Within DFT (PBEsol), neutral Ge(Si) (next to 2 Ge and 2 Si) in Si2GeSn (No. 24) (32-atom host supercell) is found to have a calculated HOMO-LUMO gap of 0.140 eV.
Within r²SCANh, Al(In) (site 4 of 6) in In6GaAs2Sb5 (No. 160) (Al doping level: 4.17%) is found to have a calculated HOMO-LUMO gap of 0.000 eV.
Within r²SCANh, a neutral H interstitial in WSTe (P-6m2) (24-atom cell) is found to have a calculated HOMO-LUMO gap of 0.000 eV.
Sb(P) (site 3 of 4) in In3P2As (No. 6) (Sb doping level: 25%) was studied in optB88-vdW, where its calculated HOMO-LUMO gap equals 0.000 eV.
Within HSE06 hybrid DFT, Tl substituting for Hg (site 1 of 3) in CdHg6SeTe6 (Imm2) (1 in 12) is found to have a calculated HOMO-LUMO gap of 0.000 eV.
Bi(Sb) (site 3 of 4) in Ge2Sb4SeTe7 (No. 6) (1/8 substitution) was studied in r²SCAN+rVV10, where its calculated HOMO-LUMO gap equals 0.124 eV.
Within HSE06 hybrid DFT, HfPtGe (No. 62) is found to have a calculated HOMO-LUMO gap of 0.000 eV.
Within DFT-LDA, Si(S) in Cu2ZnSnS4 (No. 82) (1/16 substitution) is found to have a calculated HOMO-LUMO gap of 0.000 eV.
Within r2SCAN meta-GGA, Fe(Ga) in rock-salt GaN (No. 225) (1/27 substitution) is found to have a calculated HOMO-LUMO gap of 0.884 eV.
Within HSE12s, a neutral F interstitial in MgCrF6 (P312) (24-atom cell) is found to have a calculated HOMO-LUMO gap of 4.035 eV, a total spin magnetic moment of the cell of 5 μ_B and a largest atomic spin magnetic moment of 1.763 μ_B.
Co(Ta) in Ba2LaTaO6 (No. 148) (1/4 substitution) was studied in DFT (PBEsol), where its calculated HOMO-LUMO gap equals 0.000 eV.
Within DFT-LDA, Cd2HgSeTe2 (No. 8) is found to have a calculated HOMO-LUMO gap of 0.049 eV.
A neutral Si interstitial in V2SiN2S2 (P-6m2) (28-atom cell) was studied in r2SCAN meta-GGA, where its calculated HOMO-LUMO gap equals 0.000 eV.
Within DFT (PBEsol), MgIn2SnAs4 (I-42m) is found to have a calculated HOMO-LUMO gap of 0.112 eV.
Within r2SCAN meta-GGA, Fe(Sn) in beta-SnTe (1/16 substitution) (remark: doubtful: the cells may differ in a second way, such as a distortion that only some of them made, so their differences needn't come from the stated change) is found to have a calculated HOMO-LUMO gap of 0.079 eV.
Br(S) (next to 3 Mo) in WMo3S4Te4 (No. 187) (1/16 substitution) was studied in sX-LDA, where its calculated HOMO-LUMO gap equals 0.000 eV, its total spin magnetic moment of the cell equals 1 μ_B and its largest atomic spin magnetic moment equals 1.103 μ_B.
Cu(Ag) in AgAsO3 (No. 148) (1/8 substitution) was studied in HSE06 hybrid DFT, where its calculated HOMO-LUMO gap equals 1.317 eV.
Within DFT (PBEsol), Bi(S) (site 2 of 2) in La2S3 (No. 12) (Bi doping level: 16.7%) is found to have a calculated HOMO-LUMO gap of 0.000 eV.
Si(Al) (site 2 of 3) in InAl3Te4 (No. 186) (1/18 substitution) was studied in HSE06+D3(BJ), where its calculated HOMO-LUMO gap equals 0.000 eV.
Ru substituting for Cu in chalcopyrite CuBSe2 (I-42d) (1 in 8) was studied in TPSS, where its calculated HOMO-LUMO gap equals 0.000 eV.
Within CAM-B3LYP, I(S) (site 1 of 4) in 8H-ZnS (No. 186) (1/32 substitution) is found to have a calculated HOMO-LUMO gap of 0.000 eV.
Within AM05, LaZnSbS (No. 166) is found to have a calculated HOMO-LUMO gap of 0.000 eV.
Within HISS, Pt substituting for Mg (site 1 of 2) in Mg3V2O8 (Cmce) (1 in 6) is found to have a calculated HOMO-LUMO gap of 2.207 eV.
Within SOGGA, Cd9Al2Zn13O24 (No. 8) (near pair) is found to have a calculated HOMO-LUMO gap of 0.000 eV.
Neutral Ga(As) in Ga2PAs (No. 115) (32-atom host supercell) was studied in DFT-LDA, where its calculated HOMO-LUMO gap equals 0.000 eV.
Within MS1, Se(O) in SrRu2O6 (No. 162) (1/18 substitution) is found to have a calculated HOMO-LUMO gap of 0.000 eV.
Within HSE06 hybrid DFT, Ag(Zn) in Mg2CdZnO4 (No. 115) (1/8 substitution) is found to have a calculated HOMO-LUMO gap of 1.404 eV, a total spin magnetic moment of the cell of 1 μ_B and a largest atomic spin magnetic moment of 0.394 μ_B.
Be(Zn) in Cu2ZnGeTe4 (No. 121) (1/5 substitution) was studied in DFT (PBEsol), where its calculated HOMO-LUMO gap equals 0.000 eV.
Within DFT-LDA, a neutral Te interstitial in WMo2VTe8 (P3m1) (36-atom cell) (remark: doubtful: the moment doesn't fit the electron count, so bands are partly filled on this k-mesh) is found to have a calculated HOMO-LUMO gap of 0.000 eV.
Within HSE06+D3(BJ), As(Sb) (site 1 of 3) in SbTe (No. 164) (1/24 substitution) is found to have a calculated HOMO-LUMO gap of 0.097 eV.
Neutral S(Br) in NaSO2Br (No. 11) (30-atom host supercell) was studied in HSE06 hybrid DFT, where its calculated HOMO-LUMO gap equals 1.902 eV, its total spin magnetic moment of the cell equals 1 μ_B and its largest atomic spin magnetic moment equals 0.163 μ_B.
Neutral N(S) in NiC2N2S2 (No. 12) (42-atom host supercell) was studied in vdW-DF, where its calculated HOMO-LUMO gap equals 0.058 eV.